First-principles data

According to DFT (PBEsol), Sc3In3Ga2N8 (space group P2/m) has an electron effective mass of 0.20 m_e. According to HSE06 hybrid DFT, Ti2Li (space group I4/mmm) (remark: without LO-TO splitting) has a maximum zone-center phonon frequency (no LO-TO splitting) of 314 cm^-1.